formula; symmetry; case; experiment; theory; remark; result
Na2O3V; Cmc2_1; -; -; r²SCAN+U; -; volume 12.2 Å3/atom
CoMg; Fd-3m; double counting: fixed, bands: r2scan, kelvin: 600; -; r²SCAN+DMFT at 600 K with a fixed double counting, paramagnetic, with an assumed rate for phonons; with mostly assumed scattering; DMFT resistivity at 600 K 97 μΩ-cm
Cs2SrPdF6; Fm-3m; -; -; a learned potential, at 300 K with vibrations, on a structure that the potential relaxed and DFT didn't; -; mean atomic volume at T = 300 K from a machine-learned force field with lattice vibrations 18.90 Å3/atom
MoTi2Zn; P4/mmm; spin-orbit: if heavy; -; anisotropic Eliashberg theory in r²SCAN; -; anisotropic Migdal–Eliashberg critical temperature Tc (r²SCAN, SOC-corrected where applicable) 3.7 K
Ge5Nb19; Pmmm; spin-orbit: if heavy; -; linear response in r²SCAN; -; electron-phonon coupling constant λ 1.43
O6Sb2W; Fmm2; -; -; Meep, on r²SCAN with the gap of HSE06; -; zone efficiency of a planar lens at 532 nm 46 %
Sr2AgSc2Ge2VO12; Ibca; -; -; DFT (r2SCAN); -; volume 13.1 Å3/atom
Al2F12LiNa5; R-3; -; -; DFT (r2SCAN); -; formation energy from the elements -3.40 eV/atom
O11TeZr4; P-1; temperature: 300; -; Boltzmann equation in the hybrid HSE06; -; "average lattice thermal conductivity at 300 K from the Boltzmann transport equation (HSE06) 3.66 W m-1 K-1; smallest principal value of the lattice thermal conductivity tensor at 300 K (HSE06) 2.53 W m-1 K-1; κ_lat anisotropy (most conductive over least conductive direction) at T = 300 K in HSE06 2.2; mean relative phonon linewidth at 300 K (HSE06) 3.6 %; proportion of lattice thermal conductivity due to interband phonon tunnelling at 300 K (Boltzmann transport, HSE06) 22.28 %"
Na2PtAl3O6; R-3m; -; -; r²SCAN, for the best-conducting or the mean polarisation; above a zero of ε1 at 1.80 eV that is too damped to count; lowest plasmon energy (best-conducting or mean polarization) 3.99 eV
ScHfN2; P4/nmm; spin-orbit: if heavy; -; Eliashberg theory (on r²SCAN's linear response, with PBEsol's spin-orbit correction); -; "superconducting transition temperature from isotropic Eliashberg theory 1.7 K; anisotropic Migdal–Eliashberg critical temperature Tc (r²SCAN, SOC-corrected where applicable) 2.5 K; electron-phonon coupling constant λ 0.47; r2SCAN logarithmically averaged phonon energy ħω_log, with the spin-orbit coupling correction if any 33.7 meV; r2SCAN electronic specific heat coefficient γ, including any spin-orbit correction 2.88 mJ/(mol K²); intrinsic London penetration depth from r²SCAN, with any correction for spin-orbit coupling 37 nm"
CaPRb4 (102); P4/nmm; -; -; DFT (r2SCAN); -; E_surf 0.19 J m⁻²
Al3Hf2; Fdd2; -; density = 8.036 g/cm³ (X-ray); DFT (r2SCAN); -; "D_calc 8.10 g/cm^3; energy relative to competing phases 20 meV/atom; E_coh per atom 5.18 eV/atom; density of states at the Fermi level 0.45 per eV per atom"
AgCu2Sc3S6; P31m; -; -; DFT (r2SCAN); -; formation energy from the elements -1.45 eV/atom
PtTe; R-3m; -; -; r²SCAN+D4; -; "D_calc 10.98 g/cm^3; energy relative to competing phases 39 meV/atom; density of states at the Fermi level 0.49 per eV per atom"
AlHf6N4 (01-15); R-3m; -; -; DFT (PBEsol); -; electron work function 3.50 eV